Ba<sub>5</sub>Si<sub>2</sub>N<sub>6</sub> (#19), Tb<sub>Ba</sub>, 4a position, fractional coordinates 0.17, 0.74, 0.23, equilibrated with the crystal's decomposition phases by r2SCAN with HSE06 band edges (remark: further charges may be stable) => formation energy with Fermi level in mid gap 0.58 eV